Compound; Method; Remark; Segregation energy from its most stable site in bulk Al (negative if bound) [eV]
grain boundary diffusion of Zr along the Σ5 (210)[001] symmetric tilt grain boundary in fcc Al; DFT (PBEsol); the same calculation in r2SCAN missed its lab check; -0.32